- CH3* adlayer on hexagonal MoSi2(10-11) (Si termination), 1.07 nm² surface supercell: optB88-vdW//rev-vdW-DF2 (remark: not checked against measurements; the surface itself rearranges; at best metastable in rev-vdW-DF2) coverage-averaged adsorption energy at 12.2/nm², per adsorbate, negative when stable -1.78 eV
- freestanding (011)-oriented HfO2 thin film 8 cation layers thick, cut from the ferroelectric orthorhombic Pca2_1 phase, polar axis: c, cell: 1x2 (74 Å²), adsorbates: OH⁻ (positive face) and H⁺ (negative face), pairs per cell: 1: r2SCAN+rVV10 (remark: not checked against measurements) ⟨d_M–O⟩ for μ_2-O at the positive polar surface 1.99 Å, ⟨q_Bader⟩ of O_2c at the positive polar surface -1.27 e, ⟨d_M–O⟩ for μ_3-O at the positive polar surface 2.11 Å, ⟨q_Bader⟩ of O_3c at the positive polar surface -1.30 e, ⟨d_M–O⟩ for μ_4-O at the positive polar surface 2.18 Å, ⟨q_Bader⟩ of O_4c at the positive polar surface -1.35 e
- As(OH)2-OAs(OH)2(aq), starting structure, before any attack on the bond at the dash: ωB97M-V/SMD//B3LYP-D4 As-O Wiberg bond order (bond to the leaving group) 0.78, central As atomic charge (IAO) 1.36 e, IAO atomic charge on the departing O atom -0.90 e, HOMO energy -9.560 eV, ε_LUMO (orbital may be diffuse) 1.063 eV
- RuAl (Pm-3m, No. 221), Au diffusing by the vacancy mechanism, Ru-site substitutional–vacancy pair, vacancy also on the Ru site: r²SCAN (remark: this method missed its lab check; an upper bound) Q at fixed vacancy concentration 2.17 eV
- gaseous MoCl4(OH)⁺, cation of: tetrachloro(hydroxo)molybdenum: ωB97M-V//ωB97X-D3(BJ) spin degeneracy of the electronic ground state 1
- underdense amorphous InGaZnO4 of density 5.24 g/cm³, O atom (bonded to 2 Ga and 1 Zn; 2.50 Å from the defect) at interstitial H (charge -1; as H on metal; nearest metals Ga at 1.6 Å, Zn at 1.8 Å, Ga at 3.0 Å, Zn at 3.2 Å and Ga at 3.3 Å): r²SCAN (remark: such values missed their lab check; a learned potential made the glass; usually not the lowest form at this charge) C_Q (e²qQ/h) of ¹⁷O 4.63 MHz, asymmetry parameter η of the electric field gradient tensor 0.63
- amorphous In-Zn mixed oxide with a molar In-to-Zn ratio of 1:5, O atom (bonded to 4 Zn; 3.34 Å from the defect) at interstitial H (charge -1; as H on metal; nearest metals Zn at 1.6 Å, Zn at 1.7 Å, Zn at 2.7 Å, Zn at 2.8 Å and In at 2.8 Å): r²SCAN (remark: not checked against measurements; a learned potential made the glass; usually not the lowest form at this charge; without the cell's charged background, about 0.2 eV higher per unit of positive charge; with the core hole its sign may differ) initial-state O 1s core-level shift (CLS) from the mean O binding energy in the defect-free film -0.07 eV, initial-state O 1s core-level shift (CLS) from the same atom's binding energy in the pristine structure -0.17 eV
- CuAl2 (I4/mcm, No. 140), freestanding nanowire (growth direction [100], diameter 0.43 nm), 6 atoms per unit cell, composition Al4Cu2, T = 300 K, transport along the wire axis: r²SCAN (remark: not checked against measurements; partly reconstructed from the ideal cut) ballistic conductance 2.01 G₀, ballistic Landauer conductance per cross-sectional area G/A 1.08 ×10¹⁵ S/m², per-area ballistic conductance ratio (G/A)/(G/A)_bulk 1.17, conductivity ratio σ/σ_bulk assuming equal, constant relaxation times 1.04
- (O2)_i in amorphous In–Ga–Zn–O (In:Ga:Zn = 1:2:1), at a void-edge site hosting molecular O2 (S = 1) at q = 0, neither O coordinated to a metal: HISS (remark: a learned potential made the glass; not checked against measurements, and a related check on crystals missed; one site in one model; includes a lasting rearrangement of the glass) defect correlation energy U_eff -0.20 eV
- Zr4Al3 (P6/mmm, No. 191): PBEsol + Boltzmann transport (remark: the same calculation in r2SCAN missed its lab check) ρ_ph along the a axis at 673 K 79.8 μΩ-cm, ρ_c(673 K), phonon-limited 40.1 μΩ-cm, phonon-limited electrical resistivity at 673 K, averaged over directions 60.0 μΩ-cm
- CH3C(CH)CH3 adsorbed on Mo/N-terminated β-Mo2N(001): rev-vdW-DF2 (remark: this method missed its lab check; some starts fell apart, so it may be short-lived) ΔE_f [CH4(g)/H2(g) reference] 2.29 eV
- gaseous SeOF, name: fluorooxoselenium: PBE0-D3(BJ)//ωB97X-D3(BJ) (remark: this method's mean absolute error is over its lab check's limit) adiabatic electron affinity (EA_a) 1.66 eV
- reaction Pt(CH3)2(cod)* → Pt(CH2)(CH3)(cod)* + H* on Si-terminated PtSi(011) (axes b < a < c), cod: 1,5-cyclooctadiene: rev-vdW-DF2 (remark: this method missed its lab check; it probably has a faster way to split) forward activation barrier from the adsorbed reactant 1.26 eV, apparent activation barrier, referenced to the gas-phase reactant -0.77 eV
- wurtzite-structure GaN with 8.33% of its cation sites occupied by Sc, (0001) film, in-plane biaxial strain +3%, a single quasi-random Ga44Sc4N48 configuration, best (lowest) unconstrained path found for reversing P in 48 f.u.: HSE06 on r2SCAN+rVV10 geometries (remark: not checked against measurements) ferroelectric switching energy barrier 89.3 meV per formula unit
- non-crystalline Y2Si2O7, reaction Si-O + H2O → Si-OH + H-O of one molecule with one Si-O bond, at one 1.64 Å bond picked as typical, with the attacked Si bonded to 4 O, and the leaving O to 1 Si and 2 Y at angles of 97° and 124° to the bond, with the molecule beside it, before it reacts: r2SCAN+rVV10 (remark: a learned potential made the glass; other bonds change too) d(Si–O) between the attacked and leaving atoms 1.67 Å, d(Si–O) between the attacked atom and the O from the molecule 3.30 Å, distance between the O of the molecule and the transferred H 1.01 Å, distance d(O–H) between the leaving and transferred atoms 1.48 Å
- amorphous In-Ga-Zn oxide (In:Ga:Zn = 2:1:1), O atom (bonded to 3 In; 3.63 Å from the defect) at interstitial H (charge +1; as a hydroxyl; nearest metals Zn at 2.3 Å, Zn at 2.3 Å, In at 2.6 Å, Ga at 2.8 Å and In at 3.0 Å): HSE06 on r2SCAN geometries (remark: such values missed their lab check; a learned potential made the glass) C_Q (e²qQ/h) of ¹⁷O 5.14 MHz
- Ti substituting for Ni at the Σ5 (310)[001] symmetric tilt grain boundary in NiAl with the CsCl structure, area per solute atom of 0.78 nm²: r²SCAN (remark: not checked against measurements) segregation energy at the most stable site, relative to a substitutional site in bulk NiAl (negative = favorable segregation) -1.66 eV
- gas-phase dissociative ionization e⁻ + SiMe2 → SiMe + CH3⁺ + 2 e⁻: CCSD(T)//ωB97X-D3(BJ) (remark: not checked against measurements) minimum energy thermochemically required for the reaction at 0 K 12.94 eV
- NiSi2, (331) slab, fluorite structure, unreconstructed, terrace ending in a whole Si-Ni-Si layer, vicinal to (111), second lowest-energy edge termination in PBEsol at midway chemical potentials, whose least coordinated atom is Ni with 4 neighbours, with 1 fewer Si atom per period than the crystal and its terraces would have: RPBE on rescaled PBEsol geometries (remark: not checked against measurements) surface energy per unit area (chemical potentials midway between the pure elements' limits) 1.07 J/m^2
- Sc-doped tetragonal (P42/nmc) HfO2 with Sc on 6.25% of cation sites and compensating vacancies on 1.56% of O sites, epitaxially strained to the (001) plane of the polar phase at -3% biaxial strain, in its own lowest-energy orientation, single Hf30Sc2O63 SQS: r2SCAN+rVV10 (remark: not checked against measurements) short lattice constant of the pseudocubic cell 4.868 Å, middle pseudocubic lattice parameter 5.067 Å, longest pseudocubic axis 5.199 Å
- amorphous In-Ga-Zn oxide (In:Ga:Zn = 3:1:2), O atom (bonded to 1 Ga and 3 Zn; 2.95 Å from the defect) at interstitial H (charge +1; as a hydroxyl; nearest metals Zn at 2.4 Å, In at 2.5 Å, In at 2.7 Å, Ga at 3.0 Å and In at 3.0 Å): LAK on r2SCAN geometries (remark: such values missed their lab check; a learned potential made the glass) C_Q (e²qQ/h) of ¹⁷O -0.58 MHz
- isolated Li⁰–Ag⁰ atom pair, energies in the center-of-mass system, classical scattering by the repulsive branch of the lowest state identified: scalar-relativistic Hartree-Fock (remark: not checked against measurements) transport cross section at 100 eV 2.05 Å², transport cross section at 300 eV 1.05 Å², transport cross section at 1000 eV 0.456 Å², transport cross section at 3000 eV 0.183 Å²
- isolated slab of 6 cation layers cleaved from bulk brookite TiO2 parallel to (001), planes indexed in a 9.2 × 5.4 × 5.1 Å lattice, strained by -2% along both in-plane axes, bare surfaces: LDA on r2SCAN+rVV10 geometries (remark: not checked against measurements) surface energy per unit area (mean of both faces, relative to the equally strained crystal) 1.33 J/m^2, magnitude of the vacuum-level step across the film 0.00 eV
- an adlayer of atomic F on Rh(211), 1.07 nm² cell: rev-vdW-DF2 work function of the adsorbate-covered surface at 0.9 per nm² 5.49 eV, average Bader charge per adsorbate at a coverage of 0.9 nm⁻² -0.60 e, work function of the adsorbate-covered surface at 3.7 per nm² 6.44 eV, average Bader charge per adsorbate at a coverage of 3.7 nm⁻² -0.58 e, work function of the adsorbate-covered surface at 5.6 per nm² 6.74 eV, average Bader charge per adsorbate at a coverage of 5.6 nm⁻² -0.57 e
- crystalline HfF4 (C2/c), etch reaction HfF4(s) + 4 HCl(g) → HfCl4(g) + 4 HF(g): ωB97M-V//r2SCAN+rVV10 (remark: only r2SCAN+rVV10 has a lab check's verdict) overall reaction energy, normalised to the number of atoms removed 3.53 eV
- MoO3 on Mo(110): optB88-vdW//rev-vdW-DF2 (remark: the same calculation in rev-vdW-DF2 missed its lab check; some starts fell apart, so it may be short-lived) adsorbate binding energy (negative = attractive) -6.17 eV, E_form (ref. Mo(s), H2O(g), H2(g)) -3.44 eV
- gas-phase reaction YCp3(PH3) → YCp3 + PH3: a collision-limit estimate on ωB97M-V//PBE0-D3(BJ) (remark: not checked against measurements) log10 of the upper-bound first-order rate constant (s⁻¹) in the high-pressure limit at 200 °C 12.4
- ZrO2 with the monoclinic P21/c structure, In acceptors on 6.25% of the cation sublattice, O-site vacancies (1.56%) providing charge compensation, epitaxially strained to the (111) plane of the polar phase at +2% biaxial strain, in its own lowest-energy orientation, single Zr30In2O63 SQS: r2SCAN+rVV10 average effective coordination number of In 6.0, average length of bonds to In 2.172 Å, average effective coordination number of Zr 6.6, average length of bonds to Zr 2.138 Å, average effective coordination number of O 3.4, average length of bonds to O 2.136 Å
- Me-amd* + SiH3* formation from SiH3N(C(CH3)(NCH3))(CH3)* on (100)-oriented, Co/Si-terminated CoSi, Me-amd: N,N'-dimethylacetamidinate: harmonic transition-state theory on RPBE//rev-vdW-DF2 (remark: it probably has a faster way to split; only an estimate, as no saddle converged) log10(k_f/s⁻¹) at 200 °C 10.7, log10(k_f/s⁻¹) at 300 °C 11.1, log10(k_f/s⁻¹) at 400 °C 11.3, log10 of the reverse rate constant in s⁻¹ at 300 °C, per site at unit coverages 5.4, common logarithm of the reaction probability per molecule striking the surface from the gas at 300 °C -0.9
- amorphous SiO2 with 4.1 OH groups/nm², N atom (in C12H33HfN4; bonded to 2 C and Hf; one of 3 alike) of reacted Hf(NEtMe)4 (turned into C12H33HfN4 (with H from the slab, on O)), adsorbed at an areal density of 0.69/nm²: r2SCAN ΔSCF on r2SCAN+rVV10 geometries (remark: not checked against measurements; one small patch, and a learned potential made the glass; the surface is metastable, as it has a lower form; other products may be lower) nitrogen 1s core-level shift (CLS) from the N site with 2 C and one Hf as nearest neighbours in an isolated Hf(NEtMe)4 molecule -0.66 eV, initial-state term ΔE_init of the N 1s binding-energy shift from N with 2 C and one Hf as nearest neighbours in Hf(NEtMe)4 vapour -0.10 eV, contribution of final-state effects to the N 1s XPS shift relative to nitrogen bonded to 2 C and Hf in gaseous tetrakis(ethylmethylamido)hafnium -0.56 eV
- vacant O site near the boundary between non-crystalline HfO2 and non-crystalline In3GaZn2O8, mixed In/Zn coordination (3 In, 1 Zn), 2.5 Å inside a-In3GaZn2O8 from interface 1: HSE06 (remark: one site in one model; one charge is only metastable; the glass itself may hold the carrier; a lower structure may be missing; this method missed its lab check) thermodynamic charge-state transition energy (+2/0) measured from the valence band top of amorphous HfO2 2.59 eV, separation between the amorphous HfO2 conduction-band edge and the +2/0 trap level, E_C − E_t 2.96 eV
- layered hexagonal (held flat) AlN with Mg on 25% of the cation sites and Ta on 12.5% of the cation sites, clamped to the wurtzite phase's (0001) plane at +2% biaxial strain, one quasi-random Al30Mg12Ta6N48 cell: PBEsol (remark: not checked against measurements) energy above the wurtzite film 78.1 meV per formula unit